| Crystal | experimental value | Theory | Theoretical electronic band gap [eV] |
|---|---|---|---|
| low cristobalite (SiO<sub>2</sub>) | SiO2 (amorphous, fused silica): band gap 8.9 eV | DFT-r2SCAN | 6.34 |